Simulation summary

## Mg2AlGaTe2Se3 (C2/m)
BEEF-vdW results
formation energy referenced to the P-3m1 phases of Mg2Ga2Te2Se3 and Mg2Al2Te2Se3: -0.873 meV/atom